Computed values

[r2SCAN meta-GGA] BiTa7O19 (bismuth tantalum oxide) (space group P-6c2): distance to the next valence band = 0.00 eV
[r2SCAN meta-GGA] intermetallic Mg2Pt5Sn (space group Pbam): interband ε2 (0.5 eV) = 31, interband ε2 (0.75 eV) = 33, interband ε2 (1 eV) = 46, interband ε2 (1.25 eV) = 54, interband ε2 (1.5 eV) = 55, interband ε2 (2 eV) = 34
[r2SCAN meta-GGA] intermetallic VPtGa (space group P21/m): shear modulus = 46.8 GPa, Young's modulus = 128 GPa, Poisson ratio = 0.37, density = 12 g/cm³, hydrostatic bulk modulus = 154 GPa, universal anisotropy index = 11
[r2SCAN+U] PbMn7O12 (space group Im-3): magnetisation = 1.52 T, spin polarisation at Fermi level = 100 %